{"formula": "V4MoC4", "sg": "I4/m", "xc": "HSE06", "atomic volume [A^3/atom]": 9.8}
{"formula": "WMoC₂", "sg": "#174", "xc": "PET-OMat-S (machine-learned potential)", "atomic volume [A^3/atom]": 11.2}
{"formula": "Mo₂Al", "sg": "#69", "xc": "r2SCAN+SOC", "atomic volume [A^3/atom]": 15.4}
{"formula": "Mg2Y2LuIn", "sg": "P-3m1", "case": "-0.75% biaxial strain in the (0001) plane", "xc": "OFR2", "atomic volume [A^3/atom]": 25.2}
{"formula": "NiCu₄", "sg": "#87", "xc": "WC", "atomic volume [A^3/atom]": 11.1}
{"formula": "GaAg3", "sg": "P-6m2", "xc": "r2SCAN", "atomic volume [A^3/atom]": 17.0}
{"formula": "HfNi₅Al₄", "sg": "#123", "xc": "HISS+SOC", "atomic volume [A^3/atom]": 12.4}
{"formula": "La₂Au₃Si", "sg": "#25", "xc": "PBEsol", "atomic volume [A^3/atom]": 22.8}
{"formula": "YTiB₄", "sg": "#51", "case": "2 + 2 superlattice", "xc": "r2SCAN", "atomic volume [A^3/atom]": 10.4}
{"formula": "Y₂AsPSe₈", "sg": "#5", "xc": "SevenNet-0+D3(BJ) (machine-learned potential)", "remark": "doubtful: it relaxed to a cell whose proportions differ from the given one's by over 8%", "atomic volume [A^3/atom]": 25.8}
{"formula": "HfSe", "sg": "#194", "xc": "LDA", "atomic volume [A^3/atom]": 18.2}
{"formula": "cesium hexabromozirconate", "sg": "#164", "xc": "r2SCAN", "atomic volume [A^3/atom]": 36.4}
{"formula": "Sn₂TiSe₄Te₂", "sg": "#12", "xc": "vdW-DF3-opt2", "remark": "doubtful: this method may have relaxed the cell to another structure than the given one", "atomic volume [A^3/atom]": 27.1}
{"formula": "V₆RhPd", "sg": "#200", "xc": "SevenNet-0 (machine-learned potential)", "atomic volume [A^3/atom]": 13.8}
{"formula": "Ga₂Al₃PSb₄", "sg": "#160", "xc": "B3LYP", "atomic volume [A^3/atom]": 28.3}
{"formula": "As₂SSe₂", "sg": "#12", "xc": "HSE06+D3(BJ)", "atomic volume [A^3/atom]": 21.8}
{"formula": "CsZnP", "sg": "P-6m2", "xc": "LAK", "atomic volume [A^3/atom]": 29.5}
{"formula": "Mg₅CdTe₆", "sg": "#6", "xc": "HSE06", "atomic volume [A^3/atom]": 34.0}
{"formula": "Mg₂PbSe₄", "sg": "#121", "xc": "MS-PBEl", "atomic volume [A^3/atom]": 30.8}
{"formula": "Fe₃PdN", "sg": "#221", "xc": "r2SCAN", "atomic volume [A^3/atom]": 11.4}
{"formula": "Ca₆ZrSe₂S₆", "sg": "#225", "xc": "PET-OMat-S (machine-learned potential)", "atomic volume [A^3/atom]": 25.4}
{"formula": "ZrAl2", "sg": "P6/mmm", "xc": "HISS+SOC", "atomic volume [A^3/atom]": 17.8}
{"formula": "Ti2S4Br3Cl", "sg": "P1", "xc": "BEEF-vdW", "atomic volume [A^3/atom]": 25.8}
{"formula": "HfZrMn₄", "sg": "#216", "xc": "PET-OMat-S (machine-learned potential)", "atomic volume [A^3/atom]": 14.3}
{"formula": "Ga₄Sb₃P", "sg": "#215", "xc": "HSE06", "atomic volume [A^3/atom]": 26.6}
{"formula": "In₃Al₃N₂Sb₄", "sg": "#156", "xc": "LDA", "atomic volume [A^3/atom]": 24.2}
{"formula": "AcCuSO₆", "sg": "#149", "xc": "HSE06", "atomic volume [A^3/atom]": 12.0}
{"formula": "HfMoSn", "sg": "#139", "xc": "HSE06", "atomic volume [A^3/atom]": 20.1}
{"formula": "Ag₂Al₂TeSe₃", "sg": "#5", "xc": "PBEsol", "atomic volume [A^3/atom]": 25.4}
{"formula": "Ti₃Ni₃In₂Ga", "sg": "#38", "xc": "MACE-MPA-0 (machine-learned potential)", "atomic volume [A^3/atom]": 15.5}
{"formula": "CdHgZn2Se4", "sg": "P-42m", "xc": "SOGGA", "atomic volume [A^3/atom]": 25.0}
{"formula": "LiHf₂Ti", "sg": "#123", "xc": "PBEsol", "atomic volume [A^3/atom]": 19.3}